First-principles data

C$_{16}$H$_{11}$ClO (P1), +2.25% axial strain in the [010] direction by rVV10 => directionally averaged hole effective mass (harmonic mean) 2.877 m₀, strain energy 0.106 meV/atom, longitudinal stress in uniaxial tension (+) or compression (−) 0.179 GPa
copper manganese indium telluride CuMn$_2$InTe$_4$ (I$\bar{4}$2m) by r2SCAN => directionally averaged hole effective mass (harmonic mean) 0.741 m₀, maximum atom-resolved spin moment 4.435 μB
C$_{16}$H$_6$F$_4$N$_2$O$_2$ (P2$_1$/c), under 4 GPa by LDA (remark: doubtful) => directionally averaged hole effective mass (harmonic mean) 2.877 m₀
MgGeN$_2$ (Cm) by TASK (remark: doubtful) => directionally averaged hole effective mass (harmonic mean) 1.460 m₀
zirconium titanium oxide Zr$_3$TiO$_8$ (P$\bar{4}$3m) by TM (remark: doubtful) => directionally averaged hole effective mass (harmonic mean) 2.334 m₀
Ag$_3$AsSSe$_3$ (Cm) by r2SCAN (remark: doubtful: the gap is so narrow that the bands may be inverted) => directionally averaged hole effective mass (harmonic mean) 0.487 m₀
YBO$_2$Se (Cmc2$_1$), -1.2% axial strain in the [010] direction by AM05 (remark: doubtful) => directionally averaged hole effective mass (harmonic mean) 0.706 m₀
Li$_2$BaGeS$_3$Se (Cm) by PBEsol => directionally averaged hole effective mass (harmonic mean) 0.839 m₀